ZrCl, atomically thin sheet, bilayer, parallel stacking, Cl over Zr by PBE+D3(BJ) → bilayer E_bind per unit area 0.323 J/m^2
PdPtAu2 in P-6m2, (2,2) superlattice by LDA → mass per unit volume 18.51 g/cm3, mean nearest-neighbour distance 2.771 Å, lattice parameter a 2.771 Å, unit cell dimension c 18.76 Å, average distance from Pt to its 12 nearest neighbors 2.819 Å, average distance from Pd to its 12 nearest neighbors 2.791 Å
ScVSi2 in Pmn2_1 by PET-OMAD-S (machine-learned potential) → E_form -0.66 eV per atom
Ga2SeS, atomically thin sheet by optB88-vdW (remark: doubtful) → electron affinity (EA) 4.28 eV
GaS, atomically thin sheet, two monolayers stacked with a 180° twist, sulfur above gallium by PET-MAD-S 1.6+D3(BJ) (machine-learned potential) → bilayer E_bind per unit area 0.304 J/m^2
ScBiSe2Te, atomically thin sheet, bilayer, parallel stacking, Te above subsurface Se by r2SCAN (remark: doubtful) → electron affinity (EA) 6.47 eV
TaNbSb4 in P2/m, (1,1) superlattice by PET-OMAD-S (machine-learned potential) → E_form -0.26 eV per atom
Zn4TeSeS2 in Cm, 1 + 1 superlattice by GLLB-SC → direction-averaged hole mass mh (harmonic mean) 0.357 mₑ
H2Cd2O2BrCl in P3m1, (1,1) superlattice by r2SCAN → calculated band gap Eg 2.28 eV
hcp Sc in P6_3/mmc by PBE → lattice parameter a 3.321 Å, unit cell dimension c 5.162 Å, mass per unit volume 3.029 g/cm3, mean nearest-neighbour distance 3.215 Å, average distance from Sc to its 12 nearest neighbors 3.268 Å; vs measured: a = 3.31, c = 5.27 Å (293 K), density = 2.99 g/cm³ (hexagonal, 298 K)
WSTe, atomically thin sheet, bilayer, parallel stacking, S over Te by r2SCAN+D3(BJ) (remark: doubtful: the gap is so narrow that the bands may be crossed or inverted) → calculated band gap Eg 0.03 eV
CuRh in P-3m1, (3,3) superlattice by PBEsol → volume 12.6 A^3/atom
MoN in P6_3/mmc by BLYP (remark: doubtful: it includes the strain energy of another functional's geometry) → E_form -0.48 eV per atom; vs measured: MoN (phase not stated): formation enthalpy = -70 kJ/mol
CaMgCd2Cl8 in P2_1/m, (2,2) superlattice by PBE+D3(BJ) → volume 24.7 A^3/atom
MoTe2, atomically thin sheet, double layer, 180° relative rotation, Te facing a hollow of the other layer by LDA → calculated band gap Eg 1.11 eV
TiAu in P-3m1, (2,2) superlattice by PBE → calculated band gap Eg 0.00 eV
SnPbSi2Ge4 in P3m1, 1 + 1 superlattice by PET-OMAD-S (machine-learned potential) → compression modulus 57 GPa
GaSe, atomically thin sheet, bilayer, parallel stacking, Se over Se by r2SCAN+D3(BJ) → electron affinity (EA) 3.61 eV
Zr2TaNbC2N2 in Pc, (2,2) superlattice by PBEsol → E_form -1.24 eV per atom
HfMoCN in P3m1, 1 + 1 superlattice by PBE → isotropic aggregate VS 3.269 km s⁻¹, Debye temperature ΘD from the average sound velocity 480.9 K
VGeSi in F222 by r2SCAN → calculated band gap Eg 0.00 eV
CsRbSnCl6 in F-43m, (1,1) superlattice by PBE → E_form -1.66 eV per atom
NbSSe, atomically thin sheet by r2SCAN (remark: doubtful: it includes the strain energy of another functional's geometry) → E_form -1.09 eV per atom
TiZrN2 in P-6m2 by PBE → E_form -1.66 eV per atom